With rev-vdW-DF2, we obtain for O₂ adsorbate on the clean (0001) surface of rhenium (coverage 0.95 per nm², intact) (remark: at best metastable, as a reacted form is lower in r2SCAN+rVV10) a shortest adsorbate–surface O–Re distance of 1.81 angstrom.